Simulation summary

PBEsol on r2SCAN geometries gives the coherent twin boundary on (111) in BeTe (F-43m) (a rotation twin) (remark: not checked against measurements) a fault energy per unit area of 5.0 mJ/m². transition-state theory on rev-vdW-DF2//r2SCAN+rVV10 gives Hf(NO3)4 adsorbed on hydroxylated m-ZrO2(-111), bridging OH coverage 4.5 nm⁻² (1.33 nm² surface unit cell, gas-phase pressure of 10 Pa) (remark: not checked against measurements; includes a rearrangement of the surface; the adsorbed molecule has a nearly broken bond) a log10 θeq of the intact molecule at 250 °C, neglecting reactions of 0.0. rev-vdW-DF2//r2SCAN+rVV10 gives the reaction Al(CF3COO)2* + CF3COOH(g) → Al(CF3COO)3* + H* (on O) at a top Al atom (originally bonded to 3 O) on pristine α-Al2O3(0001) (1.37 nm² surface cell) (remark: not checked against measurements; a state may be metastable) a reaction energy for uptake of the ligand of -2.13 eV. optB88-vdW//rev-vdW-DF2 gives SiH2Cl adsorbed on Mo(110) (remark: the same calculation in rev-vdW-DF2 missed its lab check; some starts fell apart, so it may be short-lived) a ΔEf (vs. SiH4(g), HCl(g), H2(g)) of -2.84 eV. r²SCAN predicts that an O atom (bonded to 2 In and 2 Zn; 2.83 Å from the defect) at an O vacancy holding one H (charge -1; as H on metal; the missing O was bonded to 3 In and 1 Zn; nearest metals Zn at 1.8 Å, In at 1.8 Å, In at 2.2 Å, Zn at 2.9 Å and In at 3.2 Å) in a-InZnO (In:Zn = 2:1) (remark: not checked against measurements; a learned potential made the glass; it may ionize in a larger cell; metals trap two of the electrons, and in HSE06 such forms are almost never as stable as charge +1; without the cell's charged background, about 0.2 eV higher per unit of positive charge; with the core hole its sign may differ) has an initial-state O 1s core-level binding energy shift relative to the O average in the defect-free film of 0.51 eV and an initial-state O 1s core-level shift (CLS) from the same atom's binding energy in the pristine structure of 0.18 eV. RPBE + transition-state theory with a kT/h prefactor gives an O vacancy in the interfacial region of orthorhombic Hf0.5Zr0.5O2(100) on amorphous Al2O3 (0.0 Å into the amorphous Al2O3 from interface 1, total charge 0, reaction: among the atoms of the O vacancy + H2, a step that breaks Al-H and Al-H and forms Zr-H and Hf-H) (remark: one path at one site in one model; a more direct path may be much lower; a higher saddle may be missing; more than one step, with one saddle converged; not checked against measurements) a log10 of the ZPE-corrected forward rate constant in s⁻¹ at 125 °C of 0.7 and a log10 of the ZPE-corrected forward rate constant in s⁻¹ at 400 °C of 5.9. r2SCAN with HSE06 band edges predicts that Mg on the C site (Mg_C) in 3C-SiC (F-43m) has a (+/0) CTL above the VBM of 1.94 eV and a (+/0) CTL below the CBM of 0.28 eV. r2SCAN+rVV10 predicts that a polar orthorhombic Hf0.5Zr0.5O2(001) thin film (space group Pca2_1) with silicon-terminated CoSi2(001) top and bottom electrodes shorted together (4 cation planes across the film, ordered alloy configuration, misfit taken up by straining the fluorite-type CoSi2, abrupt single-domain approximation, P measured from cubic fluorite) (remark: not checked against measurements) has an average out-of-plane polar cation–anion displacement in the bulk of 0.29 Å.